Calculated properties

Q: What does HSE give for ScTi(BO3)2 (P21/c, #14) (elements: Sc and Ti)?
A: The lowest Sc–Ti antisite pair formation energy is 0.06 eV.